| compound | symmetry | functional | electron density of states mass [m_e] | effective density of conduction states at 300 K [per cm³] | distance to the next conduction band [eV] | hole mass [m_e] | hole density of states mass [m_e] | effective density of valence states at 300 K [per cm³] |
|---|---|---|---|---|---|---|---|---|
| monoclinic Sr2CaPbBr8 | P2/m | r²SCAN+rVV10 | 2.5 | 9.9e+19 | 0.24 | 1.1 | 1.2 | 3.2e+19 |